DFT results

compound, system, theory, remark, result
Si vacancy near the interface of SiO2 on the (0001) and (000-1) faces of 4H-SiC, "6.4 Å into the 4H-SiC from interface 2, the C face, (000-1), of 4H-SiC against SiO2, at a site bonded to 4 C", HSE06, one site in one model; a metastable level; the defect moves or rebonds away from this site; a broken-symmetry spin state; this method missed its lab check; includes rebonding, "vertical (0 → -1) level relative to the valence band maximum of 4H-SiC 3.15 eV; reorganization energy in the final charge state, q = 0 → -1 1.06 eV; vertical (-1 → 0) level relative to the valence band maximum of 4H-SiC 1.05 eV; reorganization energy in the final charge state, q = -1 → 0 1.04 eV; mass-weighted displacement ΔQ between charge states 0 and -1 9.6 amu^½ Å"
Si dangling bond back-bonded to three C atoms near the Al2O3/4H-SiC(0001) interface, "0.9 Å into the 4H-SiC from interface 1, the Si face, (0001), of 4H-SiC against Al2O3", HSE06, one site in one model; this method failed its lab check, "vertical (+1 → 0) level relative to the valence band maximum of 4H-SiC 2.82 eV; reorganization energy in the final charge state, q = +1 → 0 1.17 eV; vertical (0 → +1) level relative to the valence band maximum of 4H-SiC 0.50 eV; reorganization energy in the final charge state, q = 0 → +1 1.15 eV; mass-weighted displacement ΔQ between charge states +1 and 0 2.5 amu^½ Å"